First-principles data

Within r2SCAN+rVV10, a freestanding sheet of trigonal Ge2Te3 (P-31m) (layer count 4) is found to have a work function φ of 5.09 eV.
Within LDA, orthorhombic CeFeGe3 (Fmm2) is found to have a computed band gap of 0.00 eV. Experimentally, CeFeGe3 (BaNiSn3 type, I4mm) has a band gap of 0 eV (a metal, no gap).
Within HSE06, the monoclinic CoCu3 (010) surface (C2/m) (4.9 Å thick layer) (remark: doubtful) is found to have a spin polarisation near the Fermi level of -0.62 %.
Within HSE06, the tetragonal Nb5Se4 (101) surface (I4/m) (9.7 Å thick layer) (remark: doubtful: it includes the strain energy of another functional's geometry) is found to have a surface energy γ of 1.42 J/m2.
the orthorhombic IrPdGe2 (100) surface (Pmn2_1) (3.6 Å thick layer) was studied in LDA (remark: doubtful: it includes the strain energy of another functional's geometry), where its surface energy γ equals 1.35 J/m2.
Substitutional silver on the cadmium site (Ag_{Cd}) in orthorhombic CsMg2Cd2As3 (Pmmm) (1-in-8 replacement) was studied in r2SCAN+rVV10 (remark: doubtful: it includes the strain energy of another functional's geometry), where its substitution energy equals 0.97 eV.
Se substituting for P in BaCu4P2 (C2/m) (1 in 10) was studied in PBEsol, where its D(E) averaged from about 0.4 eV below to about 0.4 eV above EF equals 0.345 states/eV per atom.
Within MACE-MPA-0 (machine-learned potential), orthorhombic LaSmRh4Si4 (Cmmm) is found to have an isotropic shear modulus μ (Hill approximation) of 65.22 GPa, a VRH-averaged elastic modulus E of 166.4 GPa, a maximum zone-centre phonon frequency ω_max of the modelled cell of 351.9 cm⁻¹, a ν_VRH of 0.276, a polycrystalline P-wave velocity of 5.206 km s⁻¹ and a transverse sound velocity vt of the polycrystalline aggregate of 2.898 km s⁻¹.
A (11-20)-oriented surface of rhombohedral barium tin oxide (BaSnO3) (R-3) (5.7 Å thick layer) was studied in PBEsol, where its CBM depth below vacuum equals 3.06 eV. Experimentally, BaSnO3 (Pm-3m) has an electron affinity of 3.91 eV.
tetragonal Sr2MgIn7 (P-4m2) was studied in PBEsol, where its D(E) averaged from about 0.4 eV below to about 0.4 eV above EF equals 0.303 states/eV per atom.
Within HSE03, substitutional silver on the cadmium site (Ag_{Cd}) in trigonal CdAl2SnO6 (P-3m1) (1-in-4 replacement) (remark: doubtful: the moment doesn't fit the electron count, so bands are partly filled on this k-mesh) is found to have a computed largest gap near EF of 0.890 eV, a computed occupied-unoccupied gap of 0.000 eV, a total magnetic moment per cell of 1.491 μ_B and a highest spin magnetic moment among all atomic sites of 0.581 μ_B.
LiNbO3-type ZnSnO3 (R3c) was studied in PET-MAD-S 1.6 (machine-learned potential), where its c44 equals 77.04 GPa, its ν_VRH equals 0.307, its polycrystalline P-wave velocity equals 6.622 km s⁻¹, its transverse sound velocity vt of the polycrystalline aggregate equals 3.495 km s⁻¹ and its Debye temperature from elastic constants equals 519.0 K.
Within HSEsol, a film, in (001) orientation, of Zr3As2 (ca. 10 Å thick) is found to have a computed band gap of 0.00 eV.
The (100) surface of Zn2ZrF8 (C2/m) (9.4 Å film) was studied in HSE06, where its ionization energy equals 9.77 eV.
Within PBEsol, Br substituting for Se (site 2 of 3) in Rb2Sb2SSe3 (P1) (1 in 12) is found to have a total magnetic moment per cell of 1 μ_B and a highest spin magnetic moment among all atomic sites of 0.271 μ_B.
The (110) surface of TaPt (P4/mmm) (17.8 Å film) was studied in LDA, where its D(E) averaged from about 0.2 eV below to about 0.2 eV above EF equals 0.717 states/eV per atom.